{"formula": "AlB2-type CrB2", "sg": "P6/mmm", "case": "Sb substituting for Cr, 1 in 8", "xc": "PBEsol+DMFT", "largest lasting moment of a d shell in the paramagnet [μB]": 1.837, "largest instantaneous moment of a d shell [μB]": 2.573}
{"formula": "monoclinic Ru3Co5Zr6Mg2", "sg": "Pm", "xc": "DFT-r2SCAN", "mean distance from Ru to its 8 nearest neighbours [Å]": 2.772, "mean distance from Co to its 8 nearest neighbours [Å]": 2.748}